{"formula": "gas-phase abstraction reaction between Ir(Me-amd)(CO)2 and oxygen atoms producing Ir(CH3NC(CH3)NCH2)(CO)2 plus OH", "case": "Me-amd: N,N'-dimethylacetamidinate", "xc": "PBE0-D3(BJ)//ωB97X-D3(BJ)", "remark": "the same calculation in ωB97M-V missed its lab check on activation energies", "enthalpy barrier at 298 K with respect to the free reactants on the triplet potential energy surface [kJ/mol]": -65.9}
{"formula": "gas-phase abstraction Ir(EtCp)(CO)2 + O → Ir(cyclo[C(CH2CH2)CHCHCHCH])(CO)2 + OH", "xc": "ωB97M-V//ωB97X-D3(BJ)", "remark": "this method missed its lab check on activation energies; the saddle lies below the separated products", "enthalpy barrier at 298 K with respect to the free reactants on the triplet potential energy surface [kJ/mol]": -18.0}
{"formula": "reaction of MoF6 with CH3SH to form Mo(CH3S)F5 and HF in the gas phase", "xc": "PBE0-D3(BJ)//ωB97X-D3(BJ)", "remark": "the same calculation in ωB97M-V missed its lab check on activation energies", "activation enthalpy at 298 K relative to the separated reactants on the singlet surface [kJ/mol]": 51.4}
{"formula": "gas-phase ligand exchange via proton transfer Sn(CH3)4 + CH3C(O)OH → Sn(CH3C(O)O)(CH3)3 + CH4", "xc": "PW6B95-D3(BJ)//ωB97X-D3(BJ)", "remark": "the same calculation in ωB97M-V missed its lab check on activation energies", "activation enthalpy at 298 K relative to the separated reactants on the singlet surface [kJ/mol]": 100.1}
{"formula": "gas-phase formation of TaHI4 and SiI(CH3)3 from TaI5 and SiH(CH3)3 via ligand exchange", "xc": "PW6B95-D3(BJ)//ωB97X-D3(BJ)", "remark": "not checked against measurements", "activation enthalpy at 298 K relative to the separated reactants on the singlet surface [kJ/mol]": 31.9}
{"formula": "gas-phase oxidative addition Ru(PhEt) + PH3 → RuH(PhEt)(PH2)", "case": "PhEt: ethylbenzene", "xc": "ωB97M-V//ωB97X-D3(BJ) (ωB97X-V for some structures)", "remark": "this method missed its lab check on activation energies", "activation enthalpy at 298 K relative to the separated reactants on the singlet surface [kJ/mol]": -108.1}
{"formula": "reaction of Sn(CH3)2Cl2 with HCl to form Sn(CH3)Cl3 and CH4 in the gas phase", "xc": "CCSD(T)//ωB97X-D3(BJ)", "remark": "the same calculation in ωB97M-V missed its lab check on activation energies; its basis overbinds saddles with such heavy atoms, so the barrier is probably too low", "activation enthalpy at 298 K relative to the separated reactants on the singlet surface [kJ/mol]": 122.3}
{"formula": "gas-phase formation of GeH3Cl and AlH(CH3)2 from GeH4 and Al(CH3)2Cl via ligand exchange", "xc": "ωB97M-V//ωB97X-D3(BJ)", "remark": "not checked against measurements; the saddle lies below the separated products", "activation enthalpy at 298 K relative to the separated reactants on the singlet surface [kJ/mol]": 100.6}
{"formula": "gas-phase reaction Ru(acac)2(CO)2 + C6H5OH → Ru(OC6H5)(acac)(CO)2 + Hacac", "case": "second reactant: a molecular model of a phenolic hydroxyl; surface modeled: an oxidised carbon mask, or a resist; Hacac: acetylacetone (enol), acac: acetylacetonate", "xc": "r²SCAN-D4//ωB97X-D3(BJ)", "remark": "not checked against measurements; the saddle lies below the separated products", "activation enthalpy at 298 K relative to the separated reactants on the singlet surface [kJ/mol]": 1.1}
{"formula": "reaction of MoCl4 with PH3 to form Mo(PH2)Cl3 and HCl in the gas phase", "xc": "CCSD(T)//ωB97X-D3(BJ)", "remark": "the same calculation in ωB97M-V missed its lab check on activation energies; its basis overbinds saddles with such heavy atoms, so the barrier is probably too low", "enthalpy barrier at 298 K with respect to the free reactants on the triplet potential energy surface [kJ/mol]": 91.2}
{"formula": "gas-phase oxidative addition Rh(EtCp) + H2O → RhH(EtCp)(OH)", "xc": "PW6B95-D3(BJ)//ωB97X-D3(BJ)", "remark": "the same calculation in ωB97M-V missed its lab check on activation energies", "enthalpy barrier at 298 K with respect to the free reactants on the triplet potential energy surface [kJ/mol]": 45.2}
{"formula": "the gas-phase silylation CoCl2 + SiH2Cl2 → Co(SiHCl2)Cl + HCl", "xc": "PW6B95-D3(BJ)//ωB97X-D3(BJ)", "remark": "not checked against measurements; the saddle lies below the separated products", "transition-state enthalpy relative to the free reactants at 298 K for the quartet pathway [kJ/mol]": 124.3}
{"formula": "gas-phase ligand exchange via proton transfer HfF4 + CH3C(O)OH → Hf(CH3C(O)O)F3 + HF", "xc": "PBE0-D3(BJ)//ωB97X-D3(BJ)", "remark": "the same calculation in ωB97M-V missed its lab check on activation energies; the saddle lies below the separated products", "activation enthalpy at 298 K relative to the separated reactants on the singlet surface [kJ/mol]": -25.9}
{"formula": "reaction of WO2(OH)Cl with H2O to form WO2(OH)2 and HCl in the gas phase", "xc": "PW6B95-D3(BJ)//ωB97X-D3(BJ)", "remark": "the same calculation in ωB97M-V missed its lab check on activation energies", "activation enthalpy at 298 K relative to the separated reactants on the singlet surface [kJ/mol]": 40.3}
{"formula": "reaction of SiF4 with (CH3)3CNH2 to form SiF3NHC(CH3)3 and HF in the gas phase", "xc": "CCSD(T)//ωB97X-D3(BJ)", "remark": "the same calculation in ωB97M-V missed its lab check on activation energies", "activation enthalpy at 298 K relative to the separated reactants on the singlet surface [kJ/mol]": 103.6}
{"formula": "gas-phase formation of GaClF2 and SiF(CH3)3 from GaF3 and SiCl(CH3)3 via ligand exchange", "xc": "CCSD(T)//ωB97X-D3(BJ)", "remark": "not checked against measurements; its basis overbinds saddles with such heavy atoms, so the barrier is probably too low", "activation enthalpy at 298 K relative to the separated reactants on the singlet surface [kJ/mol]": -29.4}